CrNi2AuN (P4/mmm); PET-OMat-S (machine-learned potential) (remark: not the ground state); bulk modulus B: 170 GPa
Zn4HgSeTe4 (P1); MGGAC; reciprocal of the direction-averaged inverse hole effective mass: 0.291 m0
Ru3CuPtNi7 (Pmmm); HSE; D(E) averaged from about 0.4 eV below to about 0.4 eV above EF: 0.950 states/eV per atom
H2Mn (I4/mmm); SevenNet-l3i5 (machine-learned potential) (remark: not the ground state); volume per atom: 6.5 Å³ per atom